DFT results

| Formula | Symmetry | System | Functional | Scalar surface stress ½ Tr f (positive if tensile) [N/m] |
|---|---|---|---|---|
| scheelite-type sodium perrhenate(112) surface | - | O-terminated, with O, O and O beneath | r²SCAN | 0.3 |
| Ba2Zn | I4/mmm | (103) surface, ending in Ba over Zn | r2SCAN+rVV10 | 0.1 |
| Sc3AlO(010) surface | Cmcm, #63 | terminated by a half-occupied layer of O, with Sc beneath | r²SCAN | 0.2 |
| SrCo(SeO4)2(10-14) surface | R-3, #148 | O-terminated, with O and O beneath | r2SCAN+U | 0.7 |
| YCr2SiC | Cmcm | (100) surface, ending in YCr2SiC over YCr2SiC | r²SCAN | 0.2 |
| CaSc2S4(001) surface | Pnma, #62 | S-terminated, with CaS beneath | r²SCAN | 0.6 |
| Y7In3N2 | Cmmm | (010) surface, ending in Y over In | r²SCAN | 0.4 |
| SrPt2Al | R-3m | (10-11) surface, ending in half a plane of Sr over Pt | r²SCAN | 1.9 |
| Pt2Sn3(0001) surface | P63/mmc, #194 | Sn-terminated, with Pt beneath | r²SCAN | 1.6 |
| Ta6MoIr(114) surface | I4/mmm, #139 | Ta6MoIr-terminated, with Ta6MoIr beneath | r²SCAN | 3.6 |
| Ca7Ni4Sn13(110) surface | P4/m, #83 | terminated by a half-occupied layer of Ca3Sn, with Sn beneath | r²SCAN | 0.9 |
| ZrTi4N(100) surface | C2/c, #15 | terminated by a half-occupied layer of Zr, with Ti beneath | r²SCAN | 1.7 |
| In4GeS3(101) surface | I4/mmm, #139 | terminated by a half-occupied layer of InS, with InS and InGe beneath | r²SCAN | 0.6 |
| CuGaGeTe4(100) surface | I-4, #82 | terminated by 2 Te, with CuGaGe beneath | r2SCAN+rVV10 | 0.3 |
| MgTeO4(010) surface | P2/c, #13 | terminated by 2 O, with Mg beneath | r²SCAN | 1.2 |
| CeCr4Al8 | I4/mmm | (110) surface, ending in half a plane of Cr over 2 Al | r²SCAN | 1.0 |
| NiAs-type scandium monotelluride(0001) surface | - | terminated by a half-occupied layer of Te, with Sc beneath | r2SCAN+rVV10 | 1.3 |
| CuIr2O6 | P42/mnm | (001) surface, ending in half a plane of CuO2 over IrO2 | r²SCAN | 0.7 |
| Hf3IrCu2Al3(10-10) surface | P-62m, #189 | Hf-terminated, with Cu beneath | r²SCAN | 0.6 |
| LaMgPdGe2(001) surface | I-4m2, #119 | terminated by a half-occupied layer of La, with Ge beneath | r²SCAN | 1.1 |
| plutonium monosilicide(100) surface | Pnma, #62 | Pu-terminated, with Si beneath | r²SCAN | 0.9 |
| RhSb | Pnma | (011) surface, ending in Sb over Rh | r²SCAN | 1.5 |
| CsScUSe5(010) surface | Cmcm, #63 | terminated by 2 Se, with Cs beneath | r2SCAN+rVV10 | 0.1 |
| Ca10Bi4O3(101) surface | I4/mmm, #139 | terminated by a half-occupied layer of CaO, with Ca, CaO and Ca beneath | r2SCAN+rVV10 | 1.4 |
| CdZnSe2(001) surface | P-4m2, #115 | terminated by a half-occupied layer of Zn, with Se beneath | r2SCAN+rVV10 | -0.1 |
| GdCu4In | F-43m | (110) surface, ending in half a plane of Cu over GdCu2In | r²SCAN | 1.4 |
| MnAuSb | F-43m | (110) surface, ending in MnAuSb over MnAuSb | r²SCAN | 0.1 |
| HfZr2Si2(201) surface | P4/mbm, #127 | Si-terminated, with Zr beneath | r²SCAN | 1.6 |
| Ba2Ge | Pnma | (010) surface, ending in Ba2Ge over Ba2Ge | r²SCAN | 0.3 |
| VB3(111) surface | C2/m, #12 | B-terminated, with B and V beneath | r²SCAN | 0.9 |
| Sr4Te3S(10-1) surface | P2/c, #13 | Sr-terminated, with Sr2Te3S beneath | r2SCAN+rVV10 | 0.7 |
| Mg2Ni3Rh(10-11) surface | R-3m, #166 | terminated by a half-occupied layer of Ni, with Mg beneath | r²SCAN | 1.5 |